Calculated properties

Within rigid-ion Morse (force field), SnGeSi4O12 in C2 (remark: doubtful: the cell and its end members may not have kept one structure) is found to have an alloy formation enthalpy from the C2 parent compounds GeSi₂O₆ and SnSi₂O₆ of 4.191 meV atom⁻¹.